Simulation summary

## gallium arsenide, defect pair of an As-on-Ga antisite defect and a substitutional B impurity at the Ga site, charge +1, spin 1/2, about Cs symmetry, nucleus: As with 4 As at 2.49 to 2.65 Å, part of the defect, 2.65 Å from the atom with the most spin
PBEsol on HSE06 geometries results
⁷⁵As nuclear quadrupole coupling constant: -13.3 MHz
spin density integrated over the atom's Voronoi cell: 0.090 electrons